Computed values

A surface Ti atom (bonded to 5 O, and to O of the adsorbate; 1.5 Å below the adsorbate-free surface's top heavy atom) beside adsorbed atomic O on surface-hydroxylated anatase TiO2(001) (4.7 OH_t/nm²) (surface coverage 0.78 nm⁻²) was studied in r²SCAN on r²SCAN+rVV10 geometries (remark: the real surface's full reconstruction is left out; a bond of the surface opens), where its atoms-in-molecules (AIM) charge on Ti in the ground state equals 2.27 e and its final-state partial charge on Ti from Bader analysis, including the charge of the core hole equals 2.06 e.